Calculated properties

We ran transition-state theory on optB88-vdW//r2SCAN+rVV10 on the reaction O-[C4H12NSi]* + HfCp2Cl2 → O-Hf(C5H5)2Cl* + [C4H12NSi]Cl (HfCp2Cl2 = dichlorobis(cyclopentadienyl)hafnium) at a full inhibitor layer of bis(dimethylamino)dimethylsilane (bound by SiMe2(NMe2)2 + H* → SiC4H12N* + C2H7N; 1.7 per nm²) on amorphous HfO2 with 6.7 OH per nm² (1.19 nm² cell, gas at 10 Pa) (remark: not checked against measurements; from a constrained structure, not a true saddle; one patch of a glass that a learned potential made; with estimated vibrations) and found that its log10 of the rate constant of the reaction from the adsorbed state in s⁻¹ (250 °C) is -21.6. When HfCl4 adsorbed on a full inhibitor layer of butylphosphonic acid (bound by BuPO3H2 + OH* → PC4H10O3* + H2O; 3.4 per nm²) on a-SiO2 (4.1 OH/nm²) (1.45 nm² surface unit cell) is calculated with HSE06-D3(BJ)//r2SCAN+rVV10 (remark: not checked against measurements; includes a rearrangement of the surface; one patch of a glass that a learned potential made; the slab has a lower form), the molecular adsorption energy (negative if bound) is -2.02 eV.